Simulation summary

## Zn3InGaO6 (#160), +3.6% biaxial strain in the (0001) plane
PBEsol results
elastic strain energy: 21.92 meV atom⁻¹
mean biaxial stress (tension positive): 7.891 GPa

## ZrAs (Fm-3m), +1.5% biaxial strain in the (001) plane
PW91 results
electronic density of states near the Fermi level (within about 0.2 eV): 0.541 states/eV per atom
average vF: 6.880 10⁵ m/s

## hafnium pentatelluride, freestanding sheet, -1.5% biaxial strain in its plane
PBE results
mean in-plane 2D stress (positive = tensile): -1.101 N/m

## TaTiV2O8 (#8), -2% biaxial strain in the (001) plane
PBEsol results
maximum distance from O to its first-shell neighbors: 2.252 Å
strain along the (001) plane normal: 1.748 %

## magnesium fluoride (#152)
r2SCAN0 results
computed electronic band gap: 9.8 eV
experimental value: MgF2 (P42/mnm): band gap 12.0 eV

## AlBN2 (#187)
LDA results
cell volume per atom: 12 Å3/atom

## SnGe2Se3 (Cm), +1.6% biaxial strain in the (001) plane
PBE results
cell volume per atom: 26 Å3/atom

## C2Si (#156)
GW (G0W0@LDA) results
computed direct gap Eg,dir: 3.933 eV

## ordered Zr0.4Ti0.6N (#12)
r²SCAN results
electronic density of states near the Fermi level (within about 0.2 eV): 0.409 states/eV per atom

## Zn2AsI (#187), at 0.5 GPa
PBEsol results
relative volume variation: -0.895 %

## Ga5AlN6 (#146)
PBEsol results
second-order elastic constant C13: 94.83 GPa
second-order elastic constant C33: 382.4 GPa
second-order elastic constant C44: 93.32 GPa
νH: 0.261
empirically estimated Vickers hardness: 16.41 GPa
longitudinal sound velocity vl (polycrystalline): 7.698 km/s

## In3Ag5O4 (#12), at 2 GPa
PBE results
cell volume per atom: 20 Å3/atom